With DFT-PBE, we obtain for fcc Pd (remark: doubtful) an electronic DOS in a window of about ±0.4 eV centered on the Fermi energy of 1.572 states/eV per atom.
With DFT-PBEsol, we obtain for Si2CGe (space group Pm) an electronic DOS in a window of about ±0.4 eV centered on the Fermi energy of 0.141 states/eV per atom.